- TaNb2Au6 (space group R-3m): LAK density of electronic states g(E) within roughly 0.4 eV on either side of the Fermi level 0.321 states/eV per atom
- ordered In$_{0.5}$Al$_{1.5}$BP$_3$ (space group P3m1, no. 156): r2SCAN+D4 computed band gap E$_g$ 0.00 eV
- YSc$_2$InN (space group P4/mmm, no. 123): LDA formation energy per atom -1.34 eV per atom
- Cs$_3$AuBr$_2$ (space group Immm, no. 71): r²SCAN mean electronic dielectric constant ε$_∞$ 2.786, zero-frequency electronic refractive index (directional average) 1.669
- FePtNi$_2$ (space group P4/mmm, no. 123): r²SCAN magnetic moment per atom 1.32 μB/atom
- Ru$_3$Al$_5$ (space group I4mm, no. 107): r²SCAN density of electronic states g(E) within roughly 0.2 eV on either side of the Fermi level 0.330 states/eV per atom
- B$_3$N$_2$P (space group I-4m2, no. 119): r²SCAN volume 7.7 A^3/atom
- Ca$_2$CN$_2$Cl$_2$ (space group C2/m, no. 12): r²SCAN computed band gap E$_g$ 5.04 eV
- Sn2C3Si3 (space group Cmm2): r²SCAN (remark: without LO-TO splitting) highest phonon wavenumber at q = 0 (without LO–TO splitting) 1171 1/cm
- Mg$_2$Co$_3$In (space group Cmmm, no. 65): PBEsol lowest zone-center optical phonon frequency (negative if imaginary) 49.21 1/cm
- B3 aluminium arsenide, ε$_{biax}$ = +0.75% in the (001) plane: GFN1-xTB (tight binding) elastic strain energy 0.542 meV atom⁻¹, average in-plane stress (tensile positive) 0.544 GPa
- ordered Hf$_{0.5}$Zr$_{2.5}$Rh$_2$Cu (space group I4mm, no. 107), ε$_{biax}$ = +4.5% in the (110) plane: HISS computed band gap E$_g$ 0.00 eV